First-principles data

According to r²SCAN, P solute atom at an C lattice site, coherent TB on (111), in carborundum (F-43m) (rotational twin, defect charge q = +1) (remark: not checked against measurements) has a dopant segregation energy at the site closest to the fault plane, taken from the side of the polar fault with the lower dopant energy, negative values meaning segregation is favored of 0.041 eV and a dopant segregation energy at the most favorable site near the fault, taken from the side of the polar fault with the lower dopant energy, negative values meaning segregation is favored of -0.031 eV. At the RPBE on r2SCAN geometries level, P replacing Ir at the peak of the γ-surface path for a 1/6[11-2] displacement on (111) in iridium (Fm-3m) (remark: not checked against measurements; a lower structure may be missing) shows a segregation energy at the site closest to the fault plane (negative = bound) of -0.438 eV. According to HSE06 on r2SCAN geometries (VASP), Si substituting for As at an intrinsic stacking fault (ISF) on (111) in indium monoarsenide (F-43m) (charge state -1) (remark: not checked against measurements; uncertain by about 0.005 eV from the potential step across the fault) has a dopant segregation energy at the site closest to the fault plane, taken from the side of the polar fault with the lower dopant energy, negative values meaning segregation is favored of 0.029 eV and a dopant segregation energy at the most favorable site near the fault, taken from the side of the polar fault with the lower dopant energy, negative values meaning segregation is favored of 0.006 eV. According to HSE06 on r2SCAN geometries, substitutional Sn solute on the N site at the (0001) growth fault (I1) in aluminium nitride (P63mc) (charge state -1) (remark: not checked against measurements) has a dopant segregation energy at the site closest to the fault plane, taken from the side of the polar fault with the lower dopant energy, negative values meaning segregation is favored of -0.286 eV.